Simulation summary

Crystal; Case; Theory; Remark; Result
amorphous In-Ga oxide (In:Ga = 1:5); "Ga atom (bonded to 4 O; 3.80 Å from the defect) at an O vacancy (charge +2; the missing O was bonded to 1 In and 2 Ga; nearest metals Ga at 2.1 Å, Ga at 2.3 Å, In at 2.4 Å, Ga at 3.1 Å and Ga at 3.2 Å)"; LAK on r2SCAN geometries; "such values missed their lab check; a learned potential made the glass; includes a lasting rearrangement of the glass"; nuclear quadrupole coupling constant C_Q of ⁷¹Ga -23.2 MHz
reaction Ni(CH3N(CH3)CH2C(CH3)O)(dmap)* → Ni(dmap)* + CH3N(CH3)CH2C(CH3)O* on Ni(111); dmap: 1-dimethylamino-2-propoxide; RPBE//rev-vdW-DF2; this method puts whole depositions too far uphill; reaction energy with each species adsorbed separately -0.26 eV
the reaction ZrCp2Cl2* → Zr(cyclo[CCHCHCHCH])CpCl2* + H* on Al-terminated D023-ZrAl3(110); -; RPBE//rev-vdW-DF2; this method puts whole depositions too far uphill; reaction energy with each species adsorbed separately 0.44 eV
SiH3N(CH3)2* → N(CH3)2* + SiH3* on the (100) face of CoSi, Co/Si-terminated, with 2.6 acac nm⁻² preadsorbed; 1.56 nm² cell, acac: acetylacetonate; optB88-vdW//rev-vdW-DF2; "the same calculation in rev-vdW-DF2 missed its lab check on clean surfaces' barriers; it may split as it lands; only an estimate, as no saddle converged"; activation barrier relative to the adsorbed reactant 1.49 eV